Simulation summary

We ran DFT (LDA) on La₂InGaO₆ [R3̄] (remark: doubtful: it includes the strain energy of another functional's geometry) and found that its ΔEf is -2.8 eV/atom.
We ran WC on ZnCdO₄ [P2₁/c] (remark: doubtful: it includes the strain energy of another functional's geometry) and found that its ΔEf is -0.6 eV/atom.
We ran DFT-PBEsol on HfZrIn [P63/mmc] and found that its ΔEf is -0.2 eV/atom.
When Ta₂W₂Co [I4/mmm] is calculated with PET-OMat-S (machine-learned potential) (remark: not the ground state), the ΔEf is -0.1 eV/atom.